Calculated properties

formula & functional & remark & standard deviation over sites of the lowest single-hop barrier (charge 0, H moves among the metals) [eV] & standard deviation over sites of the lowest single-hop barrier (charge 0, from two H on metals to one H on metal and a hydroxyl) [eV] & standard deviation over sites of the lowest single-hop barrier (charge 0, from two H on metals to H2) [eV] \\
\hline
two H atoms trapped in an O vacancy in low-density amorphous InGaZnO$_{4}$ (ρ = 5.24 g/cm³) & r2SCAN & a learned potential made the glass; not checked against measurements & 0.36 & 0.32 & 0.31 \\